O solute at the bcc Mo Σ3 (110) twist boundary, interstitial solute, areal density 2.37 nm⁻²; r2SCAN meta-GGA; shortest O–Mo interatomic distance 2.03 angstrom; Bader charge of the O solute -1.29 e; increase in normal expansion over the pure, solute-free grain boundary 0.12 angstrom